crystal  space group  case  functional  surface energy per unit area [J m⁻²]
GeMoSi3W  Amm2, no. 38  (0 1 0)-oriented surface, slab thickness = 4.6 Å  DFT (PBEsol)  2.25